MoSn2O6 (molybdenum tin oxide) [P42/mnm], (001) facet, film thickness 19.4 Å by DFT-HSE06 => highest spin magnetic moment among all atomic sites 1.271 μ_B